crystal; symmetry; system; theory; density of states within about 0.4 eV of the Fermi level [states/eV per atom]
calcium magnesium silicide Ca₂Mg₃Si; R3̄m; Sb replacing Si, 1/4 substitution; revPBE; 0.610